{"formula": "monoclinic HfWO4", "sg": "P2/c, monoclinic", "xc": "r2SCAN", "E_f [eV/atom]": -2.77}
{"formula": "orthorhombic InAsTe3(0 1 0)", "sg": "Cmc21, orthorhombic", "xc": "r2SCAN+rVV10", "surface energy [J/m²]": 0.15}
{"formula": "orthorhombic Cs3NaPb4", "sg": "Cmcm, orthorhombic", "xc": "HSE06", "calculated smallest valence-to-conduction band separation at the same k-point [eV]": 1.11, "calculated fundamental gap including spin–orbit effects [eV]": 0.83}
{"formula": "monoclinic Sr4SeS3", "sg": "C2/m, monoclinic", "xc": "HSE06", "calculated VBM–CBM gap [eV]": 3.30}